DFT results

When a (102) slab of LaPt2GaSi (space group P4/nmm) is calculated with r2SCAN meta-GGA, the E_surf is 1.3 J/m^2.
We ran r2SCAN meta-GGA on the (130) surface of Ti3GeN (space group Cmcm) and found that its E_surf is 1.7 J/m^2.
When a (100) slab of MgMo3S4 (space group P1) is calculated with r2SCAN meta-GGA, the E_surf is 0.6 J/m^2.
We ran r2SCAN meta-GGA on the (112) surface of MgCrO4 (space group Cmcm) (no spin) and found that its E_surf is 0.6 J/m^2.
We ran r2SCAN meta-GGA on a (10-14) slab of LiNbO3-type LiUO3 (remark: may be polar) and found that its E_surf is 1.0 J/m^2.
We ran r2SCAN meta-GGA on a (001) slab of ordered Mg0.4Cd0.6Te0.2S0.8 (space group P21) and found that its E_surf is 0.4 J/m^2.
We ran r2SCAN meta-GGA on a (110) slab of MgPd4Au4 (space group I4/mmm) and found that its E_surf is 1.2 J/m^2.
When a (001) slab of C11H15BF2 (space group P-1) is calculated with r²SCAN+rVV10, the E_surf is 0.1 J/m^2.